Simulation summary

1. SrMnNiGe2 (C2): PET-OMat-S (machine-learned potential) volume per atom 19 Å^3/atom
2. TaW3S7Se (P3m1): GFN1-xTB (tight binding) volume per atom 17 Å^3/atom
3. ZnIn8 intermetallic (I4/mmm), at 2 GPa: DFT-PBEsol volume per atom 23 Å^3/atom
4. Mn2Pt5Co (P3m1): DFT-r2SCAN volume per atom 15 Å^3/atom
5. yttrium monocarbide (YC) (P6_3/mmc): r2SCAN+SOC volume per atom 17 Å^3/atom
6. Br2I6NbTa (C2), -0.75% uniaxial strain along [010]: r2SCAN+D3(BJ) volume per atom 35 Å^3/atom
7. Co2NiPtTi2W2 (Cmmm), +0.5% biaxial strain in the (001) plane: DFT-r2SCAN volume per atom 14 Å^3/atom
8. AsGeZr3 (Cmcm): PET-OMAD-S (machine-learned potential) volume per atom 21 Å^3/atom